Computed values

transition-state theory on optB88-vdW//r2SCAN+rVV10 (no better than guessing on published processes) run on clean Ru(0001) vs. amorphous SiO2 with 4.1 OH/nm², initial uptake of (tert-butylimido)tris(dimethylamido)tantalum after the inhibitor aniline (100 Pa; a full layer wherever it stays), precursor at 10 Pa (remark: r2SCAN+rVV10 missed its lab check on sticking probabilities; first steps on ideal surfaces, not a film's selectivity; one patch of a glass that a learned potential made; the slab has a lower form; this approach missed its lab check on selectivity; uptake on Ru(0001) is rough) finished: log10 of the uptake rate on Ru(0001) over that on SiO2 (150 °C) = -4.6, log10 of the uptake rate on Ru(0001) over that on SiO2 (250 °C) = -5.9, log10 of the uptake rate on Ru(0001) over that on SiO2 (350 °C) = -6.7